trigonal SnGe9Si2 (P3m1, #156), (0001) in-plane biaxial strain of +2.4% / HSE06 / computed Eg: 0.00 eV
rhombohedral Hg5STe4 (R3m, #160) / SevenNet-l3i5 (machine-learned potential) / elastic constant C44: 10.17 GPa / Hill-averaged Poisson ratio: 0.347 / polycrystalline longitudinal sound velocity: 2.615 km/s / speed of sound (shear waves, polycrystal): 1.265 km/s / ΘD (elastic): 129.5 K
SnSi3O8 (C2), +1% uniaxial strain along [001], other dimensions held / LDA / hole conductivity effective mass (directional harmonic mean): 3.323 m₀ / strain energy: -0.030 meV/atom / σ_uniaxial (tensile > 0): 0.370 GPa
rhombohedral HfSi6C4Ge3 (R3m, #160) / MACE-MPA-0 (machine-learned potential) / average volume per atom: 14.8 Å³/atom
rhombohedral HgIn (R-3m, #166) / LDA (VWN) / electronic density of states near the Fermi level (within about 0.2 eV): 0.427 states/eV per atom / average Fermi velocity: 12.28 10⁵ m/s
orthorhombic MnFePtNi9 (Amm2, #38) / PET-OMat-S (machine-learned potential) / bulk modulus B: 188 GPa
rhombohedral MnFeCo3Ni3 (R-3m, #166), (0001) in-plane biaxial strain of -1.5% / PBEsol / net magnetic moment μ: 1.34 μ_B/atom
tetragonal Sr2TiSnO6 (I4/m, #87), uniaxial [001] strain of -0.75% / LDA / conduction-band effective mass: 0.59 m₀
Fe6SiO8 (P63mc) / PBE+U / largest on-site spin moment: 3.700 μB
orthorhombic Si2Al3 (Immm, #71) / r2SCAN / electronic density of states near the Fermi level (within about 0.2 eV): 0.395 states/eV per atom
Li2Mn3VO8 (Cmc21) / r2SCAN / largest on-site spin moment: 3.700 μB
tetragonal Ge3Sn (P-4m2, #115), uniaxial [110] strain of +1.2% / LDA / average volume per atom: 24.6 Å³/atom
rhombohedral AlBN2 (R3m, #160) / HSE06@PBE / computed direct band gap: 5.365 eV
rhombohedral Mn2Co4GaGe (R-3m, #166) / PBE / net magnetic moment μ: 1.13 μ_B/atom
rhombohedral LaSbFe2O6 (R32, #155) / CHGNet 0.3.0 (machine-learned potential) / average volume per atom: 12.2 Å³/atom
rhombohedral NaLiBi2O6 (R3, #146) / MACE-MPA-0 (machine-learned potential) / bulk modulus B: 87 GPa
triclinic Ga2Ge4O11 (P-1, #2) / MACE-MPA-0+D3(BJ) (machine-learned potential) / shear modulus (VRH average): 27.63 GPa / isotropic Young's modulus in the Voigt–Reuss–Hill (VRH) scheme: 67.56 GPa / Hill-averaged Poisson ratio: 0.223
trigonal Sc2Ge2S5 (P-3m1, #164) / PBE / hole conductivity effective mass (directional harmonic mean): 0.508 m₀
orthorhombic InGaPAs (I2_12_12_1, #24) / r2SCAN / E_f: -0.42 eV/atom
orthorhombic Mg2Cd2S3Se (Cmmm, #65), (010) plane strained biaxially by +2%, remaining dimensions unchanged / PET-OMAD-S (machine-learned potential) / frequency of the lowest Γ-point optical mode (negative values denote imaginary frequencies): 47.83 cm^-1
tetragonal CoRuSi4 (I4_1/amd, #141) / MACE-MPA-0 (machine-learned potential) / average volume per atom: 14.0 Å³/atom
monoclinic IrPd2NiSi4 (Pm, #6) / PET-OMat-S (machine-learned potential) / frequency of the lowest Γ-point optical mode (negative values denote imaginary frequencies): 92.35 cm^-1
HfZrTi2S8 (Cmm2), -1% biaxial strain in the (001) plane / GFN1-xTB (tight binding) (remark: doubtful: the gap is so narrow that the bands may be inverted) / conduction-band effective mass: 3.38 m₀
rhombohedral BiSb3Te6 (R3m, #160) / PBE+D3(BJ) / average volume per atom: 32.0 Å³/atom
NbRuCo2 (Pmm2), -0.5% uniaxial strain along [100] / PBEsol / average volume per atom: 12.5 Å³/atom
monoclinic Sb2RuFeO6 (C2/m, #12), at p = 20 GPa / PBE / electronic density of states near the Fermi level (within about 0.2 eV): 0.661 states/eV per atom / degree of spin polarisation around EF: -44.02 %
trigonal Ba2LaRu3O9 (P-3m1, #164) / LDA / theoretical density: 7.840 g cm⁻³ / mean nearest-neighbour distance: 2.116 Å / a-axis lattice constant: 5.579 Å / unit-cell parameter c: 6.763 Å / average of the 6 shortest interatomic distances from the Ru site: 1.970 Å
La2YTiO6 (P3m1) / SevenNet-l3i5 (machine-learned potential) / E_f: -3.15 eV/atom
rhombohedral lithium osmate (R-3c, #167), (0001) in-plane biaxial strain of +1.5% / PBEsol / average volume per atom: 9.9 Å³/atom
trigonal In6As5N (P31m, #157), (0001) in-plane biaxial strain of -1.2% / LDA / strain energy: 3.121 meV/atom / mean biaxial stress (tension positive): -1.701 GPa
orthorhombic Nb2WCN2 (Imm2, #44) / vdW-DF-cx (remark: doubtful: it includes the strain energy of another functional's geometry) / ΔE relative to the Amm2 configuration: 5.811 meV/atom
SnGe (Imm2) / vdW-DF-cx / electronic density of states near the Fermi level (within about 0.2 eV): 0.100 states/eV per atom